DFT results

According to DFT-PBE, InAgO in P-42m has a cell volume per atom of 21.1 Å³/atom.